Simulation summary

With HSE06, we obtain for h-MgO in P63/mmc a net magnetic moment μ of 0.00 μB/atom.
With r²SCAN, we obtain for Al2MgNi in Fm-3m a net magnetic moment μ of 0.00 μB/atom.
Calculations on Cu2SbSe4Zn in I-42m with r²SCAN yield a net magnetic moment μ of 0.00 μB/atom.
Calculations on Ga3LiMg2 in P-3m1 with r²SCAN yield a net magnetic moment μ of 0.00 μB/atom.
With r²SCAN, we obtain for Ba3YbB8S16 in P422 a net magnetic moment μ of 0.00 μB/atom.
With PBE, we obtain for K2HgSiS4 in I-4 a net magnetic moment μ of 0.00 μB/atom.
Calculations on Ca2Se5SnSr2 in C2 with r²SCAN yield a net magnetic moment μ of 0.00 μB/atom.
With r²SCAN+rVV10, we obtain for B2H8KNa in P-4m2 a net magnetic moment μ of 0.00 μB/atom.
Calculations on RbTlF2 in Pmmn with r²SCAN yield a net magnetic moment μ of 0.00 μB/atom.
Calculations on GeHfTe in P4/nmm with r²SCAN+rVV10 yield a net magnetic moment μ of 0.00 μB/atom.
Calculations on B2Rh3Th in P6/mmm with r²SCAN (remark: the magnetic order is undecided) yield a net magnetic moment μ of 0.04 μB/atom.
With r²SCAN, we obtain for MgO4Te in P21/c a net magnetic moment μ of 0.00 μB/atom.
With r²SCAN, we obtain for B2GeO5 in C2221 a net magnetic moment μ of 0.00 μB/atom.
Calculations on K3TaSe4 in Pnma with r²SCAN+rVV10 yield a net magnetic moment μ of 0.00 μB/atom.
With r²SCAN+rVV10, we obtain for BeNF7 in Cmc21 a net magnetic moment μ of 0.00 μB/atom.
Calculations on Ca2H6Os in Fm-3m with r²SCAN yield a net magnetic moment μ of 0.00 μB/atom.